{"compound": "tetragonal lithium rhodium lead silicide Li₄Rh₄PbSi₃", "space_group": "I4mm", "method": "DFT-r2SCAN", "remark": "without LO-TO splitting", "highest-frequency Γ mode without LO–TO splitting [1/cm]": 425}
{"compound": "tetragonal LaAg₂Ga₂ intermetallic", "space_group": "I4/mmm", "method": "SOGGA11", "D(E) averaged from about 0.2 eV below to about 0.2 eV above E_F [states/eV per atom]": 0.561}
{"compound": "rhombohedral LuScB₂O₆", "space_group": "R-3", "method": "DFT (LDA)", "atomic volume [Å³ per atom]": 10.2}
{"compound": "rhombohedral aluminium nitride", "space_group": "R3m", "system": "at 5 GPa", "method": "PET-MAD-S 1.6 (machine-learned potential)", "κ_l,avg (300 K) [W m-1 K-1]": 236.2, "in-plane (⊥ c) lattice thermal conductivity at room temperature [W m-1 K-1]": 261.1, "lattice thermal conductivity (κ_xx + κ_yy + κ_zz)/3 at room temperature with one isotope per element [W m-1 K-1]": 236.5, "experiment": "AlN (P63mc) at ambient pressure: thermal conductivity 180 W/(m K) (substrate ceramic); AlN (phase not stated) at ambient pressure: thermal conductivity 180 W/(m K) (ceramic, sintered with 8% Y2O3, yttrium aluminate second phase)"}
{"compound": "rhombohedral gallium aluminum antimonide GaAlSb₂", "space_group": "R3m", "method": "DFT-HSE06", "computed VBM–CBM gap [eV]": 0.97}
{"compound": "hexagonal krypton", "space_group": "P6₃/mmc", "system": "at 3 GPa", "method": "optB86b-vdW", "atomic volume [Å³ per atom]": 33.5}
{"compound": "monoclinic rubidium lithium cadmium oxide RbLiCdO₂", "space_group": "C2/m", "method": "DFT-r2SCAN", "density [g/cm³]": 4.846, "mean nearest-neighbour distance [Å]": 2.208, "a-axis lattice constant [Å]": 11.49, "b lattice parameter [Å]": 3.614, "unit cell dimension c [Å]": 7.963, "lattice angle β of the conventional cell [°]": 100.9}
{"compound": "Co3Pt6Ni2Pd", "space_group": "P-1", "method": "DFT-PBEsol", "average nearest-neighbor distance around Pd (CN = 12) [Å]": 2.688}
{"compound": "tetragonal AuAg₂Zn intermetallic", "space_group": "I-4m2", "method": "WC", "D(E) averaged from about 0.2 eV below to about 0.2 eV above E_F [states/eV per atom]": 0.269, "mean Fermi speed [10⁵ m/s]": 13.23}
{"compound": "rhombohedral strontium bismuth oxide SrBi₂O₄", "space_group": "R-3m", "method": "DFT-HSE06", "computed VBM–CBM gap [eV]": 3.20}
{"compound": "tetragonal Ir₃Ga₂Al intermetallic", "space_group": "P4/mmm", "system": "-0.75% biaxial strain in the (001) plane", "method": "DFT-r2SCAN", "remark": "without LO-TO splitting", "highest-frequency Γ mode without LO–TO splitting [1/cm]": 384}
{"compound": "Sc5AgS8", "space_group": "F-43m", "method": "r²SCAN+SOC", "atomic volume [Å³ per atom]": 22.1}
{"compound": "orthorhombic Ti₄Ta₄SiGe₃", "space_group": "Amm2", "system": "+2.4% biaxial strain in the (100) plane", "method": "DFT-PBEsol", "longest Ge–neighbour distance in the first coordination sphere [Å]": 2.796, "strain along the (100) plane normal [%]": -0.925}
{"compound": "hexagonal titanium diboride", "method": "DFT-r2SCAN", "basal-plane ρ_e-ph at room temperature [μΩ-cm]": 6.306, "300 K lattice-scattering resistivity along c [μΩ-cm]": 7.960, "λ": 0.119, "average distance an electron travels between collisions at room temperature [nm]": 37.01, "experiment": "resistivity 9 μΩ cm (298 K), resistivity 6.5 μΩ cm (single crystal, along c, 293 K)"}
{"compound": "tetragonal CaCuBN", "space_group": "P4/nmm", "method": "PET-OMAD-S (machine-learned potential)", "atomic volume [Å³ per atom]": 12.0}
{"compound": "VW2S4", "space_group": "C2/m", "method": "r²SCAN+D3(BJ)", "computed VBM–CBM gap [eV]": 0.00}